DFT results

Task: estimate the G0W0 with the Bethe-Salpeter equation (from r²SCAN) result for CdZr(BO3)2 [No. 148].
Answer: lowest direct exciton energy (G0W0+BSE) 5.94 eV and calculated binding energy of the exciton associated with the optical gap 1.03 eV

Task: estimate the G0W0 with the Bethe-Salpeter equation (from r²SCAN) result for ThTeO5 [C2/c].
Answer: lowest direct exciton energy (G0W0+BSE) 4.26 eV and calculated binding energy of the exciton associated with the optical gap 0.56 eV